Calculated properties

Calculations on CoIr8 (I4/mmm, tetragonal) with DFT-r2SCAN yield a formation energy per atom of 0.0 eV/atom.
Calculations on F5HNa6 (C2/m, monoclinic) with DFT-r2SCAN yield an elastic constant C44 of 36.6 GPa, an elastic constant C55 of 36.6 GPa, an elastic constant C66 of 32.3 GPa, an elastic constant C15 of -6.0 GPa, an elastic constant C25 of 6.2 GPa and an elastic constant C35 of 0.1 GPa.